First-principles data

crystal  space group  case  functional  computed lowest direct bandgap [eV]  experiment
Ba1 S2 Sn1  No. 14  -  optB88-vdW  1.80  band gap 2.4 eV (monoclinic)
mullite-type Bi2Fe4O9  -  -  B3LYP  3.51  Bi2Fe4O9 (Pbam): smallest direct gap 2.8 eV (film, optical)
Bi1 I1 Te1  No. 156  cell and ions relaxed in r2SCAN+rVV10  G0W0@r2SCAN  1.92  Bi1 I1 Te1 (P-3m1): band gap 0.38 eV
hambergite (Be2(BO3)(OH))  -  -  PBE0  8.48  -